Computed values

Crystal  Symmetry  Method  Result
Ba2AuAl6Si4  R-3m  r2SCAN  principal component of the electric field gradient at the barium site -5.71 ×10²¹ V/m²; electric field gradient asymmetry η at the barium nucleus 0.00; magnitude of C<sub>Q</sub>(Ba) 32.6 MHz; max. NQR freq. (Ba) 16.3 MHz
tantalum copper silicide (TaCuSi<sub>2</sub>)  P4/nmm  r2SCAN  principal component of the electric field gradient at the tantalum site -7.24 ×10²¹ V/m²; electric field gradient asymmetry η at the tantalum nucleus 0.00; magnitude of C<sub>Q</sub>(Ta) 555 MHz; max. NQR freq. (Ta) 119 MHz; principal component of the electric field gradient at the copper site 2.08 ×10²¹ V/m²; electric field gradient asymmetry η at the copper nucleus 0.00
lanthanum cobalt indium carbide (La<sub>2</sub>Co<sub>2</sub>In<sub>2</sub>C)  C2/m  r2SCAN  principal component of the electric field gradient at the carbon site -3.26 ×10²¹ V/m²; electric field gradient asymmetry η at the carbon nucleus 0.13
manganese nickel phosphide (MnNi<sub>2</sub>P)  Pnma  r2SCAN  principal component of the electric field gradient at the manganese site 1.47 ×10²¹ V/m²; electric field gradient asymmetry η at the manganese nucleus 0.49; magnitude of C<sub>Q</sub>(Mn) 11.7 MHz; max. NQR freq. (Mn) 3.36 MHz; principal component of the electric field gradient at the nickel site -3.65 ×10²¹ V/m²; electric field gradient asymmetry η at the nickel nucleus 0.32
BaAgZnGa2  I-4m2  r2SCAN  principal component of the electric field gradient at the barium site 3.49 ×10²¹ V/m²; electric field gradient asymmetry η at the barium nucleus 0.00; magnitude of C<sub>Q</sub>(Ba) 19.9 MHz; max. NQR freq. (Ba) 9.95 MHz; principal component of the electric field gradient at the silver site 5.15 ×10²¹ V/m²; electric field gradient asymmetry η at the silver nucleus 0.00
Rb<sub>2</sub>SeBr<sub>2</sub>Cl<sub>4</sub>  I4/mmm  r²SCAN+rVV10  principal component of the electric field gradient at the bromine site 46.7 ×10²¹ V/m²; electric field gradient asymmetry η at the bromine nucleus 0.00; magnitude of C<sub>Q</sub>(Br) 348 MHz; max. NQR freq. (Br) 174 MHz; principal component of the electric field gradient at the chlorine site 21.1 ×10²¹ V/m²; electric field gradient asymmetry η at the chlorine nucleus 0.03
calcium lanthanum magnesium germanide (CaLaMg<sub>2</sub>Ge<sub>2</sub>)  P-3m1  r2SCAN  principal component of the electric field gradient at the calcium site -0.82 ×10²¹ V/m²; electric field gradient asymmetry η at the calcium nucleus 0.00; magnitude of C<sub>Q</sub>(Ca) 0.811 MHz; max. NQR freq. (Ca) 0.174 MHz; principal component of the electric field gradient at the lanthanum site -1.80 ×10²¹ V/m²; electric field gradient asymmetry η at the lanthanum nucleus 0.00
strontium indium germanide (SrIn<sub>2</sub>Ge<sub>2</sub>)  P-3m1  r2SCAN  principal component of the electric field gradient at the strontium site 0.73 ×10²¹ V/m²; electric field gradient asymmetry η at the strontium nucleus 0.00; magnitude of C<sub>Q</sub>(Sr) 5.39 MHz; max. NQR freq. (Sr) 0.898 MHz; principal component of the electric field gradient at the indium site 4.08 ×10²¹ V/m²; electric field gradient asymmetry η at the indium nucleus 0.00
zinc cobalt oxide (ZnCo<sub>3</sub>O<sub>7</sub>)  R-3  r²SCAN+U  principal component of the electric field gradient at the zinc site -1.95 ×10²¹ V/m²; electric field gradient asymmetry η at the zinc nucleus 0.27; magnitude of C<sub>Q</sub>(Zn) 5.75 MHz; max. NQR freq. (Zn) 1.70 MHz; principal component of the electric field gradient at the cobalt site -16.4 ×10²¹ V/m²; electric field gradient asymmetry η at the cobalt nucleus 0.20
intermetallic Pd<sub>8</sub>Ga  I4/mmm  r2SCAN  principal component of the electric field gradient at the gallium site 0.11 ×10²¹ V/m²; electric field gradient asymmetry η at the gallium nucleus 0.00; magnitude of C<sub>Q</sub>(Ga) 0.440 MHz; max. NQR freq. (Ga) 0.220 MHz
Ce<sub>3</sub>O<sub>4</sub>Br  Cmcm  r²SCAN+U  principal component of the electric field gradient at the bromine site 5.19 ×10²¹ V/m²; electric field gradient asymmetry η at the bromine nucleus 0.90; magnitude of C<sub>Q</sub>(Br) 38.8 MHz; max. NQR freq. (Br) 21.8 MHz
intermetallic Lu<sub>3</sub>Pt<sub>4</sub>  R-3  r2SCAN  principal component of the electric field gradient at the lutetium site -7.61 ×10²¹ V/m²; electric field gradient asymmetry η at the lutetium nucleus 0.74; magnitude of C<sub>Q</sub>(Lu) 642 MHz; max. NQR freq. (Lu) 130 MHz
AgFe(SeO<sub>4</sub>)<sub>2</sub>  C2/m  r²SCAN+U  principal component of the electric field gradient at the silver site -4.85 ×10²¹ V/m²; electric field gradient asymmetry η at the silver nucleus 0.74; principal component of the electric field gradient at the iron site -2.31 ×10²¹ V/m²; electric field gradient asymmetry η at the iron nucleus 0.99; principal component of the electric field gradient at the selenium site -5.91 ×10²¹ V/m²; electric field gradient asymmetry η at the selenium nucleus 0.28
C<sub>3</sub>H<sub>6</sub>BrLiN<sub>2</sub>  P2<sub>1</sub>/c  r²SCAN+rVV10  principal component of the electric field gradient at the lithium site -0.101 ×10²¹ V/m²; electric field gradient asymmetry η at the lithium nucleus 0.44; magnitude of C<sub>Q</sub>(Li) 0.098 MHz; max. NQR freq. (Li) 0.050 MHz; principal component of the electric field gradient at the bromine site -3.41 ×10²¹ V/m²; electric field gradient asymmetry η at the bromine nucleus 0.13
samarium nickel manganese oxide (Sm<sub>2</sub>NiMnO<sub>6</sub>)  P2<sub>1</sub>/c  r²SCAN+U  principal component of the electric field gradient at the nickel site -1.04 ×10²¹ V/m²; electric field gradient asymmetry η at the nickel nucleus 0.64; magnitude of C<sub>Q</sub>(Ni) 4.08 MHz; max. NQR freq. (Ni) 2.17 MHz; principal component of the electric field gradient at the manganese site 0.85 ×10²¹ V/m²; electric field gradient asymmetry η at the manganese nucleus 0.56
intermetallic Ir<sub>3</sub>Zn<sub>2</sub>Ga  Cmmm  r2SCAN  principal component of the electric field gradient at the gallium site -0.42 ×10²¹ V/m²; electric field gradient asymmetry η at the gallium nucleus 0.17; magnitude of C<sub>Q</sub>(Ga) 1.75 MHz; max. NQR freq. (Ga) 0.877 MHz